Computed values

- rhombohedral BiFeO6SrZr (R3, rhombohedral): B1WC (remark: not the ground state) calculated bandgap 2.89 eV
- CuAgCdGeSe2Te2 (P1): SCAN+rVV10 (remark: doubtful: the gap is so narrow that the bands may be crossed or inverted) calculated bandgap 0.04 eV